crystal	symmetry	case	method	remark	volume per atom [A^3/atom]
Mn5Ru	Cmmm	-	r²SCAN	doubtful: it relaxed to a cell whose proportions differ from the given one's by over 8%	13.5
tetragonal intermetallic YbLuCo4	I-4m2, No. 119	-	MACE-MPA-0 (machine-learned potential)	-	14.9
monoclinic Sr2CaSnTeSe3	Pm, No. 6	-	r²SCAN	-	30.6
rhombohedral scandium indium nitride ScInN2	R3m, No. 160	-1.5% equibiaxial strain in (0001)	DFT-LDA	-	14.3
tetragonal iridium silicide Ir3Si	I4/mcm, No. 140	-	PET-OMAD-S (machine-learned potential)	-	13.6
trigonal TiNb3S5Se3	P3m1, No. 156	-	r²SCAN+rVV10	-	20.6
tetragonal Hg2TeSe	P-4m2, No. 115	-	PBEsol+D3(BJ)	-	30.7
orthorhombic PF3	Ama2, No. 40	under an applied pressure of 2 GPa	HSE06+D3(BJ)	-	15.1
monoclinic vanadium phosphide VP4	C2/c, No. 15	-2.4% equibiaxial strain in (100)	HSE	-	14.8
orthorhombic intermetallic CoAl3	Cmcm, No. 63	-	HSE	-	13.4
monoclinic strontium chromium niobium oxide Sr2CrNbO6	C2/m, No. 12	+1% [010] uniaxial strain	PET-OMat-S+D3(BJ) (machine-learned potential)	not the ground state	12.6
hexagonal intermetallic SrNi2Ga3	P6/mmm, No. 191	-	LAK	-	17.5